With r²SCAN+rVV10, we obtain for the reaction Ta(NMe2)5 → C10H29N5Ta* + H* (by C-H scission; Ta(NMe2)5 = pentakis(dimethylamido)tantalum) at a full inhibitor layer of (dimethylamino)trimethylsilane (bound by SiMe3(NMe2) → SiC5H14N* + ½ H2; 1.9 per nm²), less one molecule per cell, on clean (0001) surface of ruthenium (1.57 nm² supercell) a Bader charge on the reacting Ru atom in the transition state of -0.02 e, a Bader charge on the reacting C atom in the transition state of 0.51 e and a Bader charge on the reacting H atom in the transition state of -0.20 e.